Calculated properties

monoclinic BiLa$_{4}$PSe$_{2}$ in P2/m, monoclinic by r2SCAN+rVV10 → NN La–P separation 3.03 Å, NN La–Se separation 3.04 Å, NN La–Bi separation 3.18 Å
monoclinic Nb$_{2}$Ta$_{4}$Ge$_{3}$C$_{3}$ in C2/c, monoclinic by r²SCAN → mean Ta Bader volume 13.0 Å^3, mean Nb Bader volume 12.9 Å^3, mean Ge Bader volume 19.5 Å^3, mean C Bader volume 11.5 Å^3
monoclinic barium rhodium fluoride Ba$_{2}$RhF$_{8}$ in C2/m, monoclinic by r2SCAN shifted to the HSE06 gap → b-axis refractive index at 589 nm 1.56, 589 nm refractive index for polarization 45° off the c-axis 1.59, real part of the refractive index at 589 nm with the electric field 25° off the a axis 1.66
rhombohedral lanthanum yttrium sulfide LaYS$_{2}$ in R3m, rhombohedral by r²SCAN → absorptive part of the interband relative permittivity at 0.5 eV 13, absorptive part of the interband relative permittivity at 0.75 eV 50, absorptive part of the interband relative permittivity at 1 eV 52, absorptive part of the interband relative permittivity at 1.25 eV 30, absorptive part of the interband relative permittivity at 1.5 eV 13, absorptive part of the interband relative permittivity at 2 eV 3.9